Formula & Case & Method & Remark & Result \\
\hline
gaseous VCl3(SH)⁺ & cation of: trichloro(sulfanyl)vanadium & ωB97M-V//ωB97X-D3(BJ) & - & 2S+1 (ground state) 1 \\
gaseous V(O)H2⁺ & rearranged, cation of: dihydridooxovanadium & ωB97M-V//ωB97X-D3(BJ) & - & 2S+1 (ground state) 3 \\
gaseous RuH(PF3)⁺ & cation of: hydrido(trifluorophosphine)ruthenium & ωB97M-V//ωB97X-D3(BJ) & - & 2S+1 (ground state) 3 \\
gaseous MoH2Cl & name: chlorodihydridomolybdenum & ωB97M-V//ωB97X-D3(BJ) & - & 2S+1 (ground state) 4 \\
gaseous SiF(NMe2)2⁺ & cation of: bis(dimethylamido)fluorosilicon & ωB97M-V//ωB97X-D3(BJ) & - & 2S+1 (ground state) 1 \\
gaseous Ti(OH)3⁺ & cation of: trihydroxotitanium & ωB97M-V//ωB97X-D3(BJ) & - & 2S+1 (ground state) 1 \\
gaseous Cr(PF3)⁺ & cation of: (trifluorophosphine)chromium & ωB97M-V//ωB97X-D3(BJ) & - & 2S+1 (ground state) 6 \\
gaseous HfMe2 & name: dimethylhafnium & ωB97M-V//ωB97X-D3(BJ) & the spin-orbit correction may lower a closed shell slightly too much & 2S+1 (ground state) 1 \\
gaseous CoCp(C2H4) & name: (cyclopentadienyl)(ethylene)cobalt & ωB97M-V//ωB97X-D3(BJ) & - & 2S+1 (ground state) 3 \\
gaseous CuI2 & - & ωB97M-V//PBE0-D3(BJ) & spin-orbit coupling is treated only roughly & ground-state 2S+1 2 \\
gaseous Au(CO)⁺ & cation of: carbonylgold & ωB97M-V//ωB97X-D3(BJ) & - & 2S+1 (ground state) 1 \\
gaseous Ru(EtCp)Et(CO)⁺ & cation of: carbonyl(ethyl)(ethylcyclopentadienyl)ruthenium & ωB97M-V//ωB97X-D3(BJ) & - & 2S+1 (ground state) 2 \\